DFT results

crystal; space group; theory; surface energy σ [J/m2]
rhombohedral Mg4Se3S(11-20) surface; R3m; r2SCAN+rVV10; 0.7